Calculated properties

Task: estimate the r²SCAN result for S diffusion along the coincidence interface of Ir(111) with N-terminated WC-type TaN(0001) (matched at 16:13 surface cells, rotated by 13.9°, TaN strained by 2.7% and 2.7%) (remark: this method missed its lab check; an idealized interface).
Answer: segregation energy from its most stable site in bulk Ir (negative if bound) -2.50 eV

Task: estimate the r²SCAN result for Mo grain-boundary diffusion in fcc Ir along the Σ5 (210)[001] symmetric tilt boundary (remark: this method missed its lab check).
Answer: segregation energy from its most stable site in bulk Ir (negative if bound) -0.09 eV

Task: estimate the RPBE result for Nb migration along the Ti-terminated Ir(111)/TiN(111) coincidence interface (16:13 heterointerface supercell, azimuthal angle 13.9°, misfit strain of 0.8% and 0.8% accommodated in TiN) (remark: the same calculation in r2SCAN missed its lab check; an idealized interface; metastable, as the host can rebuild around the defect).
Answer: segregation energy from its most stable site in bulk Ir (negative if bound) 0.16 eV